DFT results

wz-AlN:Zn,Zr with 16.7% Zn and 16.7% Zr as percentages of all cation sites ((0001) epitaxial film, -1% biaxial strain, alloy modeled by one Al32Zn8Zr8N48 SQS) was studied in LDA (remark: not checked against measurements), where its static dielectric constant perpendicular to c at fixed strain equals 10.41 and its ε∥(0) for E ∥ c at fixed strain equals 13.99.
Within r2SCAN+rVV10, wurtzite Al0.67Sc0.33N doped with 16.7% La on the cation sites ((0001) epitaxial film, 0% biaxial strain, alloy modeled by one Al24Sc16La8N48 SQS) (remark: not checked against measurements) is found to have a static dielectric constant perpendicular to c at fixed strain of 13.52 and an ε∥(0) for E ∥ c at fixed strain of 16.73.
wurtzite GaN doped with 16.7% In on the cation sites ((0001) epitaxial film, -3% biaxial strain, alloy modeled by one Ga40In8N48 SQS) was studied in PBEsol (remark: not checked against measurements), where its static dielectric constant perpendicular to c at fixed strain equals 10.02 and its ε∥(0) for E ∥ c at fixed strain equals 11.50.
Within r2SCAN, wurtzite AlN with La on 16.7% of the cation sites, with the dopants confined to every second basal plane (stress-free, Al40La8N48 cell) is found to have a static dielectric constant perpendicular to c at fixed strain of 11.57 and an ε∥(0) for E ∥ c at fixed strain of 11.65.
wurtzite Al0.75Sc0.25N doped with 8.33% B on the cation sites ((0001) epitaxial film, +1% biaxial strain, alloy modeled by one Al32Sc12B4N48 SQS) was studied in PBEsol (remark: not checked against measurements), where its static dielectric constant perpendicular to c at fixed strain equals 10.45 and its ε∥(0) for E ∥ c at fixed strain equals 13.70.
Within r2SCAN+rVV10, wurtzite Ga0.75Sc0.25N doped with 4.17% In on the cation sites (zero external stress, random alloy modelled by one Ga34Sc12In2N48 SQS) (remark: not checked against measurements) is found to have a static dielectric constant perpendicular to c at fixed strain of 10.49 and an ε∥(0) for E ∥ c at fixed strain of 12.59.
wurtzite GaN doped with 41.7% La on the cation sites (zero external stress, random alloy modelled by one Ga28La20N48 SQS) was studied in HSE06 (remark: not checked against measurements), where its static dielectric constant perpendicular to c at fixed strain equals 19.77 and its ε∥(0) for E ∥ c at fixed strain equals 20.74.
Within HSE06, wz-AlN:Mg,Si with 25% Mg and 25% Si as percentages of all cation sites (zero external stress, random alloy modelled by one Al24Mg12Si12N48 SQS) is found to have a static dielectric constant perpendicular to c at fixed strain of 8.21 and an ε∥(0) for E ∥ c at fixed strain of 9.41.
wurtzite AlN with Mg on 6.25% of the cation sites and Mo on 2.08% of the cation sites (stress-free, one quasi-random Al44Mg3MoN48 cell) was studied in LDA, where its static dielectric constant perpendicular to c at fixed strain equals 8.60 and its ε∥(0) for E ∥ c at fixed strain equals 10.69.
Within LDA, w-Al0.75Sc0.25N with 6.25% O on the anion sublattice and 2.08% compensating vacancies on the cation sublattice ((0001) epitaxial film, -3% biaxial strain, alloy modeled by one Al35Sc12N45O3 SQS) (remark: not checked against measurements) is found to have a static dielectric constant perpendicular to c at fixed strain of 8.96 and an ε∥(0) for E ∥ c at fixed strain of 10.99.
wurtzite Al0.67Sc0.33N doped with 12.5% In on the cation sites (zero external stress, random alloy modelled by one Al26Sc16In6N48 SQS) was studied in PBEsol, where its static dielectric constant perpendicular to c at fixed strain equals 10.42 and its ε∥(0) for E ∥ c at fixed strain equals 14.10.
wurtzite AlN doped with 16.7% Y on the cation sites ((0001) epitaxial film, -3% biaxial strain, alloy modeled by one Al40Y8N48 SQS) was studied in r2SCAN (remark: not checked against measurements), where its static dielectric constant perpendicular to c at fixed strain equals 8.95 and its ε∥(0) for E ∥ c at fixed strain equals 10.61.
wz-GaN:Zn,Ti with 4.17% Zn and 4.17% Ti as percentages of all cation sites (zero external stress, random alloy modelled by one Ga44Zn2Ti2N48 SQS) was studied in HSE06 (remark: not checked against measurements), where its static dielectric constant perpendicular to c at fixed strain equals 9.66 and its ε∥(0) for E ∥ c at fixed strain equals 10.90.
Within r2SCAN, wurtzite GaN doped with 41.7% Lu on the cation sites (zero external stress, random alloy modelled by one Ga28Lu20N48 SQS) (remark: not checked against measurements) is found to have a static dielectric constant perpendicular to c at fixed strain of 10.69 and an ε∥(0) for E ∥ c at fixed strain of 13.12.
wurtzite AlN doped with 16.7% Gd on the cation sites ((0001) epitaxial film, +3% biaxial strain, alloy modeled by one Al40Gd8N48 SQS) was studied in r2SCAN (remark: not checked against measurements), where its static dielectric constant perpendicular to c at fixed strain equals 10.04 and its ε∥(0) for E ∥ c at fixed strain equals 12.25.
wz-AlN:Ca,Ti with 8.33% Ca and 8.33% Ti as percentages of all cation sites ((0001) epitaxial film, +2% biaxial strain, alloy modeled by one Al40Ca4Ti4N48 SQS) was studied in r2SCAN+rVV10 (remark: not checked against measurements), where its static dielectric constant perpendicular to c at fixed strain equals 9.39 and its ε∥(0) for E ∥ c at fixed strain equals 11.89.